| compound | space group | functional | high-frequency dielectric constant ε∞ | lowest Γ-point optical vibrational wavenumber [cm^-1] | highest phonon frequency at Γ with the non-analytical term correction [cm^-1] |
|---|---|---|---|---|---|
| hexagonal NaNbO2 | P6_3/mmc | HSE06 hybrid DFT | 7.59 | 77 | 721 |